Calculated properties

compound; case; theory; remark; lower bound for the base-10 logarithm of the ratio of uptake rates on H-passivated Si versus SiO2 at 150 °C; upper bound on log10 of the ratio of the uptake rate on H-terminated Si to that on SiO2 at 150 °C
hydrogen-terminated silicon (100) (2×1, one hydrogen per dimer atom) compared to amorphous SiO2 with 4.1 OH groups per square nanometer; "initial uptake of HfCl4 after the inhibitor acetic acid (100 Pa; a layer with a one-molecule gap in each cell wherever it stays), precursor at 10 Pa"; transition-state theory on optB88-vdW//r²SCAN+rVV10 (no better than guessing on published processes); "r2SCAN+rVV10 missed its lab check on sticking probabilities; first steps on ideal surfaces, not a film's selectivity; one patch of a glass that a learned potential made; the limits are for a further step that takes 1 s or no time; the slab has a lower form; this approach missed its lab check on selectivity; uptake on SiO2 may be too low"; -18.9; -12.3